Calculated properties

At the HSE06-D3(BJ)//r2SCAN+rVV10 with a CCSD(T) cluster correction level, the etch step (*O)2SiCl2 + HCl(g) + H2O(g) → (*O)SiCl3 + *OH + H2O(g) (HCl breaking the Si-O back bond, with H2O as the proton's relay; once the site has reacted with 1 HCl) on α-cristobalite SiO2(101) with 4.9 Cl per nm² (1.63 nm² cell) (remark: r2SCAN+rVV10 missed its lab check on barriers) shows an activation barrier (from the adsorbed state) of 1.84 eV, a transition-state energy (relative to the separated reactants) of 1.33 eV, a reverse barrier (from the adsorbed products) of 0.90 eV and an overall barrier (largest rise from any state to a later one, desorption included) of 1.84 eV.